When the etch step *In + *AsH2 + HBr(g) → *In-Br + AsH3(g) (HBr turning AsH2 into AsH3; once the site has reacted with 2 HBr) on unpassivated InAs(110) surface (lateral cell size: 1.57 nm²) is calculated with r²SCAN+rVV10 (remark: not checked against measurements; a higher saddle may lie on the way; a lower path may exist; the saddle covers only a later part of the step; the saddle covers only part of the step), the reverse barrier (from the adsorbed products) is 0.48 eV.

We ran r²SCAN+rVV10 on the etch step *GaF + HF(g) → *GaF-F + H (on 1 O), where F is shared with Ga (HF splitting its H-F bond; once the site has reacted with 1 HF) on bare β-Ga2O3(010) (1.37 nm² cell) (remark: not checked against measurements; a barrierless path may exist; a higher saddle may lie on the way; a lower path may exist; a surface atom is also pulled from its site; the molecule first splits at other atoms; the saddle covers only a later part of the step; the saddle covers only part of the step; the surface is metastable, as it has a lower form) and found that its reverse barrier is 0.15 eV.